Calculated properties

Q: What does r2SCAN meta-GGA give for In2Th6O(111) [Fm-3m, cubic]?
A: The work function is 3.49 eV.

Q: What does r2SCAN meta-GGA give for Al3NiY3Si2(10-10) [P-62m, hexagonal] (NM calculation)?
A: The work function is 2.99 eV.

Q: What does r2SCAN meta-GGA give for W3Nb6Ta(10-2) [P21/m, monoclinic]?
A: The work function is 4.62 eV.

Task: estimate the r2SCAN meta-GGA result for Be2RuNi2Zr(021) [Cmmm, orthorhombic] (NM calculation).
Answer: work function 4.30 eV

Q: What does r2SCAN meta-GGA give for Cr7Zn2Se3S6(11-24) [P-31m, trigonal]?
A: The work function is 4.42 eV.

Task: estimate the r2SCAN meta-GGA result for GaTa2Zr2B6(11-28) [P-6m2, hexagonal].
Answer: work function 4.03 eV

Q: What does DFT-LDA give for Ni2CoHoB2(111) [Cmmm, orthorhombic] (NM calculation)?
A: The work function is 4.41 eV.

Task: estimate the r2SCAN meta-GGA result for the (010) surface of CrB-type YSi [Cmcm].
Answer: work function 2.32 eV